Computed values

Formula & System & Functional & Remark & Arrhenius desorption activation energy of the intact molecule at 400 °C [eV] & log10 of the pre-exponential factor for molecular desorption in s⁻¹ at 400 °C & log10[k_des,mol (s⁻¹)] at 250 °C & log10[k_des,mol (s⁻¹)] at 400 °C & log10[k_des,mol (s⁻¹)] at 550 °C \\
\hline
F-terminated amorphous HfO2 (6.7 F nm⁻²) & MoO2Cl2 adsorbed on a full inhibitor layer of butanethiol (bound by BuSH + F* → C4H9S* + HF; 4.2 per nm²), less one molecule per cell,, 1.19 nm² surface unit cell & transition-state theory on r2SCAN+rVV10 & not checked against measurements; one patch of a glass that a learned potential made; the slab has a lower form; with estimated vibrations & 1.04 & 18.0 & 7.9 & 10.2 & 11.6 \\